We ran PBEsol on r2SCAN+rVV10 geometries on an isolated TiO2(101) slab of 6 cation layers cleaved from bulk anatase (I41/amd) (1 Zr (on Ti) per 39 Å² 2×1 cell, clean faces, dopants in the first cation layer) (remark: not checked against measurements) and found that its solution energy (taking up monoclinic ZrO2 and giving off rutile TiO2) is 0.481 eV per Zr and its change on doping in the vacuum-level step (face near the dopants minus far face) is 0.14 eV.